{"compound": "aminated monoclinic HfO2(001), with 3.8 bridging NH2 and 3.8 bridging OH per nm², then modified (added HCl: 5.7 per nm²)", "system": "recoil ejection of NH4 from the surface, kick along the outward normal to the group NH4 as a whole, which has no covalent bonds to the surface and whose N lies 0.54 Å below the highest atom, 1.06 nm² cell at 0 K", "method": "r2SCAN molecular dynamics", "remark": "not checked against measurements", "estimated residual outward kinetic energy of NH4 after escape, for a recoil energy of 8.127 eV [eV]": 1.87}